First-principles data

Formula, Space group, Case, Functional, WF [eV]
PmAg2Cd(331) surface, Fm-3m, -, r2SCAN, 3.59
HfMoTc, Imma, (011) surface, r2SCAN, 3.17
Ru3Al2Ge(10-13) surface, P-3m1, -, r2SCAN, 4.63
V7Ge(201) surface, Pm-3, -, r2SCAN, 4.40